Computed values

Compound  Case  Functional  Result
fourth transition state in the aqueous cleavage of the Si-O bond of Si-OH at a corner of the cube Si8O12, whose other corners bear H (a cluster model of SiO2) by water  3 further explicit waters, in pure water, associative path; at this point: Si-O breaks  ωB97M-V/SMD//B3LYP-D4  Wiberg bond order (WBO) of the silicon–oxygen bond to the leaving group 0.22; intrinsic atomic orbital partial charge on the central silicon atom 1.91 e; intrinsic atomic orbital (IAO) charge of the departing oxygen -0.75 e
the first intermediate in the aqueous cleavage of the Si-O bond of SiF3-OHf(OH)3 (a cluster model of a silicate of Hf) by F⁻  3 further explicit waters, etchant at 1 mol/L, associative path; at this point: adduct  ωB97M-V/SMD//B3LYP-D4  Wiberg bond order (WBO) of the silicon–oxygen bond to the leaving group 0.79; intrinsic atomic orbital partial charge on the central silicon atom 2.01 e; intrinsic atomic orbital (IAO) charge of the departing oxygen -0.98 e
TS2 (Si–O hydrolysis assisted by H$_{3}$PO$_{4}$, SiGe model cluster Si(GeH$_{3}$)$_{3}$-OH, aqueous phase)  3 further explicit waters, etchant at 1 mol/L, associative path; at this point: Si-O breaks and 2 H transfers  ωB97M-V/SMD//B3LYP-D4  Wiberg bond order (WBO) of the silicon–oxygen bond to the leaving group 0.20; intrinsic atomic orbital partial charge on the central silicon atom 0.52 e; intrinsic atomic orbital (IAO) charge of the departing oxygen -0.74 e
second transition state in the aqueous cleavage of the Si-O bond of SiF3-OSn(OH)3 (a cluster model of a silicate of Sn) by F⁻  3 further explicit waters, etchant at 1 mol/L, associative path; at this point: 2 H transfers  ωB97M-V/SMD//B3LYP-D4  Wiberg bond order (WBO) of the silicon–oxygen bond to the leaving group 0.74; intrinsic atomic orbital partial charge on the central silicon atom 2.03 e; intrinsic atomic orbital (IAO) charge of the departing oxygen -0.97 e
the fourth transition state in the aqueous cleavage of the Si-O bond of SiF3-OSi(OH)3 (a cluster model of SiO2) by H2O2 (keeping its O-O bond)  3 further explicit waters, etchant at 1 mol/L, associative path; at this point: Si-O breaks and H transfer  ωB97M-V/SMD//B3LYP-D4  Wiberg bond order (WBO) of the silicon–oxygen bond to the leaving group 0.16; intrinsic atomic orbital partial charge on the central silicon atom 1.99 e; intrinsic atomic orbital (IAO) charge of the departing oxygen -0.88 e
the second intermediate in the aqueous cleavage of the Si-O bond of Si(CH3)F2-OSiH3 (a cluster model of a low-k organosilicate) by acid hydrolysis with H3O⁺  3 further explicit waters, etchant at 1 mol/L, associative path; at this point: adduct  ωB97M-V/SMD//B3LYP-D4  Wiberg bond order (WBO) of the silicon–oxygen bond to the leaving group 0.33; intrinsic atomic orbital partial charge on the central silicon atom 1.91 e; intrinsic atomic orbital (IAO) charge of the departing oxygen -0.84 e
second intermediate formed when HF with H$_{3}$O⁺ cleaves the Si-O bond of Si(OH)$_{3}$-OSi(OH)$_{2}$F (cluster model of SiO$_{2}$) in water  3 further explicit waters, etchant at 1 mol/L, its parts already together, associative path; at this point: adduct  ωB97M-V/SMD//B3LYP-D4  Wiberg bond order (WBO) of the silicon–oxygen bond to the leaving group 0.34; intrinsic atomic orbital partial charge on the central silicon atom 1.96 e; intrinsic atomic orbital (IAO) charge of the departing oxygen -0.86 e; Si–F Wiberg index for the newly created bond 0.55
third intermediate in the aqueous cleavage of the Si-O bond of SiF3-OSi(OH)F2 (a cluster model of SiO2) by water (helped by H3PO4)  3 further explicit waters, etchant at 1 mol/L, associative path; at this point: adduct  ωB97M-V/SMD//B3LYP-D4  Wiberg bond order (WBO) of the silicon–oxygen bond to the leaving group 0.33; intrinsic atomic orbital partial charge on the central silicon atom 2.04 e; intrinsic atomic orbital (IAO) charge of the departing oxygen -0.88 e
third intermediate in the aqueous cleavage of the Si-O bond of Si(NH2)2(OH)-OSiH3 (a cluster model of silicon oxynitride) by HF with H3PO4  3 further explicit waters, etchant at 1 mol/L, its parts already together, associative path; at this point: adduct  ωB97M-V/SMD//B3LYP-D4  Wiberg bond order (WBO) of the silicon–oxygen bond to the leaving group 0.55; intrinsic atomic orbital partial charge on the central silicon atom 1.84 e; intrinsic atomic orbital (IAO) charge of the departing oxygen -1.01 e; Si–F Wiberg index for the newly created bond 0.51
first transition state in the aqueous cleavage of the Si-O bond of Si(CH3)2(OH)-OSi(OH)3 (a cluster model of a low-k organosilicate) by HF2⁻ with NH4⁺  3 further explicit waters, etchant at 1 mol/L, its parts already together, associative path; at this point: Si-F forms  ωB97M-V/SMD//B3LYP-D4  Wiberg bond order (WBO) of the silicon–oxygen bond to the leaving group 0.72; intrinsic atomic orbital partial charge on the central silicon atom 1.69 e; intrinsic atomic orbital (IAO) charge of the departing oxygen -1.00 e; Si-F Wiberg bond order (forming bond) 0.19
the first intermediate in the aqueous cleavage of the Si-O bond of Si(OH)3-OSi(OH)3 (a cluster model of SiO2) by water  6 further explicit waters, in pure water, associative path; at this point: adduct  ωB97M-V/SMD//B3LYP-D4  Wiberg bond order (WBO) of the silicon–oxygen bond to the leaving group 0.65; intrinsic atomic orbital partial charge on the central silicon atom 1.88 e; intrinsic atomic orbital (IAO) charge of the departing oxygen -1.02 e
second transition state in the aqueous cleavage of the Si-O bond of SiH(CH3)2-OSiH3 (a cluster model of a silylated oxide or low-k film) by OH⁻  3 further explicit waters, etchant at 1 mol/L, associative path; at this point: Si-O breaks  ωB97M-V/SMD//B3LYP-D4  Wiberg bond order (WBO) of the silicon–oxygen bond to the leaving group 0.18; intrinsic atomic orbital partial charge on the central silicon atom 1.37 e; intrinsic atomic orbital (IAO) charge of the departing oxygen -1.07 e
first transition state in the aqueous cleavage of the Si-O bond of Si-OH at a bridgehead of the cage Si(OSiH2O)3SiH (a cluster model of SiO2) by water (helped by H3PO4)  3 further explicit waters, etchant at 1 mol/L, associative path; at this point: Si-O forms  ωB97M-V/SMD//B3LYP-D4  Wiberg bond order (WBO) of the silicon–oxygen bond to the leaving group 0.75; intrinsic atomic orbital partial charge on the central silicon atom 1.90 e; intrinsic atomic orbital (IAO) charge of the departing oxygen -0.85 e; Si-O Wiberg bond order (forming bond) 0.19
second intermediate in the aqueous cleavage of the Si-O bond of Si(OH)3-OAs(OH)2 (a cluster model of arsenic-doped oxide) by HF with HCl  3 further explicit waters, etchant at 1 mol/L, its parts already together, associative path; at this point: adduct  ωB97M-V/SMD//B3LYP-D4  Wiberg bond order (WBO) of the silicon–oxygen bond to the leaving group 0.55; intrinsic atomic orbital partial charge on the central silicon atom 1.93 e; intrinsic atomic orbital (IAO) charge of the departing oxygen -0.80 e; Si–F Wiberg index for the newly created bond 0.52
third transition state in the aqueous cleavage of the Si-O bond of Si(OH)3-OGa(OH)2(H2O) (a cluster model of a silicate of Ga) by acid hydrolysis with H3O⁺  3 further explicit waters, etchant at 1 mol/L, associative path; at this point: Si-O breaks  ωB97M-V/SMD//B3LYP-D4  Wiberg bond order (WBO) of the silicon–oxygen bond to the leaving group 0.19
first transition state in the aqueous cleavage of the Si-O bond of Si(OH)3-OH by water (helped by F⁻)  3 further explicit waters, etchant at 1 mol/L, associative path; at this point: Si-O forms and 2 H transfers  ωB97M-V/SMD//B3LYP-D4  Wiberg bond order (WBO) of the silicon–oxygen bond to the leaving group 0.68; intrinsic atomic orbital partial charge on the central silicon atom 1.87 e; intrinsic atomic orbital (IAO) charge of the departing oxygen -0.93 e; Si-O Wiberg bond order (forming bond) 0.44